Compound & Symmetry & System & Functional & Remark & Result \\
\hline
KBa$_2$O & Cmme & - & r2SCAN+rVV10 & - & rigidity modulus 3 GPa; elastic modulus 9 GPa \\
Zn2SnSiP4 & I-4 & (102) surface & r2SCAN+rVV10 & - & surface energy γ 1.1 J m-2 \\
La$_3$InC & Pm-3m & - & r2SCAN+rVV10 & - & volumetric mass density 6.32 g/cm³; formation energy with respect to competing phases 10 meV atom⁻¹; cohesive energy (E$_{coh}$) 5.07 eV per atom; DOS at the Fermi level 0.56 per eV per atom \\
ordered CuGa$_{0.9375}$Al$_{0.0625}$TeS & P1 & - & r2SCANh & - & bandgap calculated with spin–orbit coupling (SOC) 1.60 eV; volumetric mass density 5.34 g/cm³; formation energy with respect to competing phases 45 meV atom⁻¹ \\
monoclinic La$_2$NiMnO$_6$ & - & - & r2SCAN+U & - & rigidity modulus 82 GPa; elastic modulus 211 GPa \\
MgAu8Sn2 & Immm & - & r²SCAN & - & V/N 19 Å³/atom \\
Sr$_3$Zr$_4$V(AsO$_4$)$_8$ & C2 & - & r2SCANh & the magnetic order is undecided & net magnetic moment μ 0.1 μB/atom \\
Cu$_5$Cr$_2$O$_{10}$ & P-1 & - & r2SCAN+U & - & bulk modulus 68 GPa \\